crystal & symmetry & functional & remark & energy of mixing from LiHg2InS4 and AuHg2InS4 in the Pmn21 structure [meV/atom] \\
\hline
LiAuHg$_{4}$In$_{2}$S$_{8}$ & No. 6 & r2SCAN+D3(BJ)+SOC & doubtful: it includes the strain energy of another functional's geometry & 0.651 \\